First-principles data

Formula; Case; Theory; Remark; Length of the new Hf-O bond in the product [Å]
dried non-crystalline SiO₂ featuring exposed, strained Si sites and free OH groups at an areal density of 1.4 nm⁻²; reaction O-H* + HfCl4 → O-HfCl3* + HCl, 1.45 nm² cell; r2SCAN+rVV10; "one patch of a glass that a learned potential made; the slab has a lower form"; 1.90
hydroxylated monoclinic ZrO2(-111), with 4.5 bridging OH per nm²; reaction O-H* + HfCp(OMe)3 → O-Hf(OMe)3* + CpH (HfCp(OMe)3 = (cyclopentadienyl)trimethoxohafnium), 1.33 nm² cell; r2SCAN+rVV10; -; 1.91
hydroxylated monoclinic HfO₂(-111) with 2.3×10¹⁴ cm⁻² terminal and 2.3×10¹⁴ cm⁻² bridging OH groups; reaction O-H* + Hf(MeCp)2Me(OMe) → O-Hf(MeCp)2(OMe)* + CH4 (first ligand exchange), 1.31 nm² cell; r2SCAN+rVV10; other bonds change too; 1.92